Calculated properties

| crystal | case | theory | remark | binding energy versus interstitial H 3.5 Å into amorphous SiO2, positive if bound, E_F at the center of the a-La2O3 band gap [eV] |
|---|---|---|---|---|
| defect complex of an oxygen vacancy and an added hydrogen atom near the a-La2O3/a-SiO2 heterointerface | a-SiO2 side of interface 1, d = 6.0 Å | r2SCAN meta-GGA | one site in one model; not checked against measurements | -0.54 |